Calculated properties

formula & symmetry & system & theory & result \\
\hline
SnHfSiGeO$_{8}$ & I$\bar{4}$m2 & - & HSE06@PBE & computed minimum direct energy gap 4.356 eV \\
AlGaN$_{2}$ & R3m & +1% biaxial strain in the (0001) plane & PET-MAD-S 1.6 (machine-learned potential) & strain energy 3.267 meV per atom; mean in-plane normal stress in the tension-positive convention 4.681 GPa \\
Na$_{2}$H & P$\bar{3}$m1 & - & r2SCAN meta-GGA & electronic DOS in a window of about ±0.2 eV centered on the Fermi energy 0.167 states/eV per atom; mean magnitude of the group velocity on the Fermi surface 8.023 10⁵ m/s \\
Sn2HfS6 & P-3m1 & - & PET-OMat-S+D3(BJ) (machine-learned potential) & formation energy -0.9 eV per atom \\
TlPbI3 & Pm-3m & - & GGA-PBEsol & Hill shear modulus 6.02 GPa; aggregate Young's modulus Y (VRH) 16.26 GPa; single-crystal elastic constant C11 46.54 GPa; single-crystal elastic constant C12 4.04 GPa; single-crystal elastic constant C44 1.62 GPa; Voigt-Reuss-Hill Poisson ratio ν$_{VRH}$ 0.351 \\
Al$_{3}$B$_{5}$N$_{8}$ & Pm & at 1 GPa & PBE+D3(BJ) & longest center-to-vertex distance in the N coordination polyhedron 1.593 Å; ΔV/V -2.679 % \\
Cs$_{5}$Cl$_{3}$Br$_{2}$ & Cmmm & +1% uniaxial strain along [010] & MACE-MPA-0 (machine-learned potential) & strain energy 0.155 meV per atom; uniaxial tensile stress (negative in compression) 0.125 GPa \\
Ag3BiSe3 & R3c & - & PET-OMat-S+D3(BJ) (machine-learned potential) & Hill shear modulus 12.62 GPa; aggregate Young's modulus Y (VRH) 33.70 GPa; single-crystal elastic constant C11 51.66 GPa; single-crystal elastic constant C12 31.79 GPa; single-crystal elastic constant C13 25.34 GPa; single-crystal elastic constant C33 42.62 GPa \\